Simulation summary

formula  symmetry  experiment  theory  result
HgCl2  Pnma  density 5.44 g/cm³ (293 to 298 K)  rev-vdW-DF2  crystallographic density Dx 5.48 g/cm³; formation energy with respect to competing phases -85 meV/atom
CaPdAl3  I4mm  -  r²SCAN  ρ(300 K) for 8 nm × 8 nm wire (r2SCAN, SOC-corrected where applicable) 21.9 μΩ-cm; electron transport relaxation time τtr at 300 K (Drude model, r2SCAN, incl. any SOC correction) 11.6 fs; r2SCAN Ziman electron-phonon resistivity at 77 K, SOC-corrected where applicable 1.70 μΩ-cm; plasma frequency (r2SCAN, with any SOC correction) 6.03 eV; temperature coefficient of the phonon-limited resistivity at 300 K (r2SCAN, with any spin-orbit correction) 0.373 % per K; resistivity along the most resistive direction divided by that along the least resistive (r²SCAN, any spin-orbit correction included) 1.06
Hf2Pt3Zn(01-12) surface  P-3m1  -  r²SCAN  surface energy 1.58 J m⁻²
Hf2SiAs3  P-4m2  -  r2SCAN with the coupling to phonons  electronic specific heat coefficient γ calculated with r2SCAN 5.78 mJ/(mol K²)
MoF6  Pnma  -  DD-r2SCANH with spin-orbit coupling  computed band-gap energy 8.57 eV
α-SrSiO3  C2/c  -  HSE06  computed band-gap energy 6.42 eV
chalcopyrite MgGeAs2  -  -  a photodiode's simulation (drift-diffusion, with HSE06's gap and carriers and r2SCAN's spectrum)  efficiency-bandwidth product 0.00 GHz; quantum efficiency at a wavelength of 940 nm 0.00 %
Mg5(AsO4)3F  P63/m  -  r²SCAN  ΔEf -2.29 eV per atom